- Rh₃BSn in I4/mcm, No. 140, (100) face, 11.4 Å slab: r²SCAN-L (remark: doubtful: it includes the strain energy of another functional's geometry) E_surf 1.54 J m⁻²
- CrP in I4₁md, No. 109, (100) face, 6.0 Å slab: PBEsol (remark: doubtful) E_surf 2.63 J m⁻²
- InGaNAs in Cm, (010) surface, 7.4 Å film: PBEsol E_surf 0.32 J m⁻²
- Pt₄NiCu₅ in C2/m, No. 12, (100) face, 13.0 Å slab: r²SCAN (remark: doubtful: it includes the strain energy of another functional's geometry) E_surf 1.86 J m⁻²